DFT results

Ti5FeIr4 in P4/mmm by DFT-r2SCAN => bare intraband plasma frequency ħω_p 4.22 eV, minimum Drude plasma frequency over polarization directions 4.14 eV, first (lowest) plasmon energy 13.58 eV, total solar absorptance of an opaque surface 43 %, visible light transmittance of a 10 nm film 16 %, width of the hyperbolic region 0.00 eV
Sr<sub>2</sub>Ni<sub>2</sub>In in Immm by DFT-r2SCAN => bare intraband plasma frequency ħω_p 3.51 eV, minimum Drude plasma frequency over polarization directions 2.05 eV, first (lowest) plasmon energy 10.89 eV, plasmonic figure of merit −ε′/ε″ at 633 nm 0.28, total solar absorptance of an opaque surface 42 %, visible light transmittance of a 10 nm film 32 %
Ba<sub>3</sub>Au<sub>4</sub>Sn<sub>4</sub> in Immm by DFT-r2SCAN => bare intraband plasma frequency ħω_p 3.41 eV, minimum Drude plasma frequency over polarization directions 2.01 eV, first (lowest) plasmon energy 10.66 eV, plasmonic figure of merit −ε′/ε″ at 633 nm 0.42, total solar absorptance of an opaque surface 43 %, visible light transmittance of a 10 nm film 39 %
RuAlSi in P-1 by DFT-r2SCAN => bare intraband plasma frequency ħω_p 1.77 eV, minimum Drude plasma frequency over polarization directions 1.52 eV, first (lowest) plasmon energy 21.49 eV, onset of interband transitions 0.56 eV, total solar absorptance of an opaque surface 56 %, visible light transmittance of a 10 nm film 26 %
CuAu<sub>9</sub>In<sub>2</sub> in P4/mmm by DFT-r2SCAN => bare intraband plasma frequency ħω_p 7.65 eV, minimum Drude plasma frequency over polarization directions 7.35 eV, plasmonic figure of merit −ε′/ε″ at 633 nm 1.3, total solar absorptance of an opaque surface 22 %, visible light transmittance of a 10 nm film 39 %, width of the hyperbolic region 0.00 eV
Zr<sub>6</sub>PtBi<sub>2</sub> in P-62m by DFT-r2SCAN => bare intraband plasma frequency ħω_p 3.17 eV, minimum Drude plasma frequency over polarization directions 1.76 eV, first (lowest) plasmon energy 16.63 eV, total solar absorptance of an opaque surface 44 %, visible light transmittance of a 10 nm film 24 %, width of the hyperbolic region 0.00 eV
PdBe<sub>4</sub>Al in F-43m by DFT-r2SCAN => bare intraband plasma frequency ħω_p 5.50 eV, first (lowest) plasmon energy 19.57 eV, onset of interband transitions 0.98 eV, total solar absorptance of an opaque surface 53 %, visible light transmittance of a 10 nm film 32 %, mean imaginary dielectric constant ε₂ due to interband transitions at wavelengths of 800 to 2500 nm 3.1
MgPd<sub>5</sub>Al<sub>6</sub> in Cmmm by DFT-r2SCAN => bare intraband plasma frequency ħω_p 6.29 eV, minimum Drude plasma frequency over polarization directions 5.94 eV, first (lowest) plasmon energy 17.11 eV, plasmonic figure of merit −ε′/ε″ at 633 nm 0.06, total solar absorptance of an opaque surface 34 %, visible light transmittance of a 10 nm film 33 %
Mg<sub>4</sub>Ir<sub>7</sub>Sb<sub>6</sub> in Im-3m by DFT-r2SCAN => bare intraband plasma frequency ħω_p 2.45 eV, first (lowest) plasmon energy 18.99 eV, total solar absorptance of an opaque surface 53 %, visible light transmittance of a 10 nm film 23 %, mean imaginary dielectric constant ε₂ due to interband transitions at wavelengths of 800 to 2500 nm 18
Y<sub>3</sub>Cu<sub>4</sub>B<sub>4</sub>C<sub>3</sub> in I4/mmm by DFT-r2SCAN => bare intraband plasma frequency ħω_p 4.28 eV, minimum Drude plasma frequency over polarization directions 2.66 eV, first (lowest) plasmon energy 17.52 eV, total solar absorptance of an opaque surface 48 %, visible light transmittance of a 10 nm film 36 %, width of the hyperbolic region 0.00 eV
LaRh<sub>3</sub>As in I4mm by DFT-r2SCAN => bare intraband plasma frequency ħω_p 3.21 eV, minimum Drude plasma frequency over polarization directions 3.09 eV, first (lowest) plasmon energy 8.70 eV, total solar absorptance of an opaque surface 42 %, visible light transmittance of a 10 nm film 21 %, width of the hyperbolic region 0.00 eV
TaNb<sub>2</sub>Au in P4mm by DFT-r2SCAN => bare intraband plasma frequency ħω_p 4.99 eV, minimum Drude plasma frequency over polarization directions 4.81 eV, first (lowest) plasmon energy 14.26 eV, plasmonic figure of merit −ε′/ε″ at 633 nm 0.22, total solar absorptance of an opaque surface 37 %, visible light transmittance of a 10 nm film 20 %
Sc<sub>3</sub>Zr<sub>3</sub>FeSb<sub>2</sub> in P-62m by DFT-r2SCAN => bare intraband plasma frequency ħω_p 1.89 eV, minimum Drude plasma frequency over polarization directions 1.33 eV, first (lowest) plasmon energy 16.10 eV, total solar absorptance of an opaque surface 47 %, visible light transmittance of a 10 nm film 27 %, width of the hyperbolic region 0.00 eV
ScZr2 in C2/c by DFT-r2SCAN => bare intraband plasma frequency ħω_p 2.93 eV, minimum Drude plasma frequency over polarization directions 2.85 eV, first (lowest) plasmon energy 8.93 eV, plasmonic figure of merit −ε′/ε″ at 633 nm 0.07, total solar absorptance of an opaque surface 40 %, visible light transmittance of a 10 nm film 18 %
LaScGa<sub>4</sub> in P6/mmm by DFT-r2SCAN => bare intraband plasma frequency ħω_p 4.12 eV, minimum Drude plasma frequency over polarization directions 3.86 eV, first (lowest) plasmon energy 13.96 eV, total solar absorptance of an opaque surface 42 %, visible light transmittance of a 10 nm film 21 %, width of the hyperbolic region 0.00 eV
La<sub>2</sub>ScRh<sub>3</sub>As<sub>4</sub> in P-4m2 by DFT-r2SCAN => bare intraband plasma frequency ħω_p 3.27 eV, minimum Drude plasma frequency over polarization directions 1.79 eV, first (lowest) plasmon energy 16.25 eV, total solar absorptance of an opaque surface 52 %, visible light transmittance of a 10 nm film 33 %, width of the hyperbolic region 0.00 eV
Sc<sub>2</sub>MgAl<sub>5</sub> in Amm2 by DFT-r2SCAN => bare intraband plasma frequency ħω_p 4.45 eV, minimum Drude plasma frequency over polarization directions 4.19 eV, first (lowest) plasmon energy 14.84 eV, plasmonic figure of merit −ε′/ε″ at 633 nm 0.01, total solar absorptance of an opaque surface 39 %, visible light transmittance of a 10 nm film 16 %
Ta<sub>2</sub>NbMo<sub>2</sub> in C2/m by DFT-r2SCAN => bare intraband plasma frequency ħω_p 5.76 eV, minimum Drude plasma frequency over polarization directions 5.58 eV, first (lowest) plasmon energy 10.54 eV, plasmonic figure of merit −ε′/ε″ at 633 nm 0.07, total solar absorptance of an opaque surface 34 %, visible light transmittance of a 10 nm film 19 %
Ni<sub>2</sub>S in Cmc2<sub>1</sub> by DFT-r2SCAN => bare intraband plasma frequency ħω_p 2.97 eV, minimum Drude plasma frequency over polarization directions 2.47 eV, first (lowest) plasmon energy 21.65 eV, total solar absorptance of an opaque surface 49 %, visible light transmittance of a 10 nm film 27 %, width of the hyperbolic region 0.00 eV
NiIrCuGa in Pmmm by DFT-r2SCAN => bare intraband plasma frequency ħω_p 5.30 eV, minimum Drude plasma frequency over polarization directions 5.07 eV, first (lowest) plasmon energy 18.14 eV, plasmonic figure of merit −ε′/ε″ at 633 nm 0.26, total solar absorptance of an opaque surface 36 %, visible light transmittance of a 10 nm film 24 %
Ni<sub>8</sub>Ru in I4/mmm by DFT-r2SCAN => bare intraband plasma frequency ħω_p 5.76 eV, minimum Drude plasma frequency over polarization directions 5.68 eV, plasmonic figure of merit −ε′/ε″ at 633 nm 0.56, total solar absorptance of an opaque surface 28 %, visible light transmittance of a 10 nm film 16 %, width of the hyperbolic region 0.00 eV
Co<sub>5</sub>Zn<sub>2</sub>AlB<sub>2</sub> in P4/mbm by DFT-r2SCAN => bare intraband plasma frequency ħω_p 3.69 eV, minimum Drude plasma frequency over polarization directions 2.76 eV, first (lowest) plasmon energy 17.15 eV, plasmonic figure of merit −ε′/ε″ at 633 nm 0.09, total solar absorptance of an opaque surface 45 %, visible light transmittance of a 10 nm film 33 %
Rh2AgSi in P4/mmm by DFT-r2SCAN => bare intraband plasma frequency ħω_p 5.62 eV, minimum Drude plasma frequency over polarization directions 4.68 eV, first (lowest) plasmon energy 18.21 eV, plasmonic figure of merit −ε′/ε″ at 633 nm 0.26, total solar absorptance of an opaque surface 40 %, visible light transmittance of a 10 nm film 29 %
NbFeAl<sub>2</sub> in P4/mmm by DFT-r2SCAN => bare intraband plasma frequency ħω_p 3.90 eV, minimum Drude plasma frequency over polarization directions 2.98 eV, first (lowest) plasmon energy 19.26 eV, total solar absorptance of an opaque surface 45 %, visible light transmittance of a 10 nm film 26 %, width of the hyperbolic region 0.00 eV